Simulation summary

r²SCAN gives Au₂NaTl (Pmma) a volume of 23.2 Å3/atom.

HSEsol gives CsGe2Br5 (P1) a computed minimum direct band gap of 2.32 eV, a ρ_calc of 4.10 g/cm3 and an energy relative to the most stable decomposition products of 17 meV/atom.

r²SCAN predicts that the (101) surface of BaSr2BiF4 (P4/mmm) has a surface energy per unit area of 0.37 J/m^2.

Experimentally, MoS2 (P63/mmc) has a formation enthalpy of -65.8 kcal/mol, or -0.951 eV/atom (298 K, crystalline, fluorine bomb calorimetry). vdW-DF-cx predicts that 3R-MoS₂ has a formation enthalpy of -0.97 eV atom⁻¹.

r2SCAN, quasi-harmonic to first order gives Ca₅Ga₆O₁₄ (Cmc2₁) a direction-averaged linear expansion coefficient α_L(300 K) computed with the r2SCAN functional of 6.5 ×10⁻⁶ K⁻¹, a r2SCAN average linear TEC in the range 300–1000 K of 7.9 ×10⁻⁶ K⁻¹, a Grüneisen γ (300 K, r²SCAN) of 0.86 and a constant-volume thermal pressure coefficient at 300 K from the r2SCAN functional of 2.03 MPa/K.

r2SCAN, for the best-conducting or the mean polarisation gives AuCs₉O (Cmmm) (wavelength: 633, thickness: 10) an energy of the first plasmon for the polarisation of highest conductivity or averaged over polarisations of 2.05 eV.

r²SCAN gives Mn₂Pa (I4/mmm) a mean imaginary relative permittivity ε″ due to interband transitions in the 800–2500 nm range of 50.0, a volume-normalized absorption cross-section of a small spherical particle in water, averaged over λ = 700–1350 nm of 3.0 μm² per μm³ and a volume-normalized absorption cross-section of a small spherical particle in water, averaged over λ = 400–700 nm of 14.2 μm² per μm³.

r²SCAN predicts that Si₈TaW₃ (P4/mmm) has a volume of 13.7 Å3/atom.

r2SCAN+rVV10 predicts that Cd₃Hg₃K₂PoTe₆ (P-6) has a total magnetic moment per atom of 0.00 μB per atom.

DD-r2SCANH with spin-orbit coupling gives B₆K₃Nb₂O₁₈Ta (Pc) an excess of the smallest direct bandgap over the fundamental bandgap at the DD-r2SCANH level of 0.06 eV.

r²SCAN gives a (010)-oriented surface of ferberite (FeO₄W) an E_vac − E_VBM of 4.47 eV.

r²SCAN predicts that AlLiN₁₆Si₇W₄ (R3m) has a ρ_calc of 6.33 g/cm3, an energy relative to the most stable decomposition products of 22 meV/atom and a cohesive energy per atom of 6.16 eV atom⁻¹.